Computed values

r2SCAN+rVV10 run on LaCr3As3 in R3m finished: ΔE_f = -0.62 eV atom⁻¹
DFT (r2SCAN) run on YV6S8 in P1 finished: ΔE_f = -1.33 eV atom⁻¹
r2SCAN+U run on SrGdMnCrO6 in P21 finished: ΔE_f = -2.85 eV atom⁻¹
r2SCAN+U run on FeGa2AlO6 in P-6m2 finished: ΔE_f = -2.27 eV atom⁻¹
DFT (r2SCAN) run on Pd3S4 in Fd-3m finished: ΔE_f = -0.33 eV atom⁻¹
DFT (r2SCAN) run on SrSc2O2 in R-3m finished: ΔE_f = -2.36 eV atom⁻¹
DFT (r2SCAN) run on Ag2TiF6 in P42/mnm finished: ΔE_f = -2.59 eV atom⁻¹
r2SCAN+rVV10 run on CuRuS3 in R-3c finished: ΔE_f = -0.28 eV atom⁻¹
r2SCAN+rVV10 run on Ni12OsTa7Te12 in P2/m finished: ΔE_f = -0.34 eV atom⁻¹
DFT (r2SCAN) run on Ca3O2 in P4/nmm finished: ΔE_f = -2.54 eV atom⁻¹
DFT (r2SCAN) run on Co5Rh4Be3 in P4/mmm finished: ΔE_f = -0.32 eV atom⁻¹
DFT (r2SCAN) run on Fe2CoB2 in P4/mbm finished: ΔE_f = -0.24 eV atom⁻¹
r2SCAN+rVV10 run on CoNi2Zn2P2S2 in P3m1 finished: ΔE_f = -0.57 eV atom⁻¹
r2SCAN+rVV10 run on Tl2HgSnTe4 in I-42m finished: ΔE_f = -0.29 eV atom⁻¹
r2SCAN+rVV10 run on In10C21 in P-3, spin-unpolarized finished: ΔE_f = 0.03 eV atom⁻¹
DFT (r2SCAN) run on MgNb2Si in P-1 finished: ΔE_f = -0.42 eV atom⁻¹
DFT (r2SCAN) run on W2RuSi3 in P3 finished: ΔE_f = -0.32 eV atom⁻¹
DFT (r2SCAN) run on Fe5Co4Ge in R-3m finished: ΔE_f = -0.18 eV atom⁻¹
DFT (r2SCAN) run on ScIn3O3 in P31m finished: ΔE_f = -1.93 eV atom⁻¹
DFT (r2SCAN) run on Bi2MnHfS6 in C2/m finished: ΔE_f = -0.95 eV atom⁻¹
DFT (r2SCAN) run on CrMn2Pd in Pmma finished: ΔE_f = -0.24 eV atom⁻¹
DFT (r2SCAN) run on AgCu2AsS4 in I-4 finished: ΔE_f = -0.21 eV atom⁻¹
DFT (r2SCAN) run on LiSi2B in P42/nmc finished: ΔE_f = -0.16 eV atom⁻¹
r2SCAN+rVV10 run on Cu2PF in P-1 finished: ΔE_f = -0.85 eV atom⁻¹
DFT (r2SCAN) run on NbInSn in Ama2 finished: ΔE_f = -0.11 eV atom⁻¹
r2SCAN+rVV10 run on In4SbAs3 in P-43m finished: ΔE_f = -0.30 eV atom⁻¹
DFT (r2SCAN) run on Ba6AuScHf4O18 in Immm finished: ΔE_f = -3.20 eV atom⁻¹
DFT (r2SCAN) run on Zn2TiMoN4 in Pm finished: ΔE_f = -0.62 eV atom⁻¹
r2SCAN+rVV10 run on AuGeSe3 in P-1 finished: ΔE_f = -0.11 eV atom⁻¹
DFT (r2SCAN) run on CsLiMgH4 in P63 finished: ΔE_f = -0.33 eV atom⁻¹
DFT (r2SCAN) run on Al2NbO5 in Pnnm finished: ΔE_f = -3.04 eV atom⁻¹
r2SCAN+U run on NaV4O8 in P-1 finished: ΔE_f = -2.44 eV atom⁻¹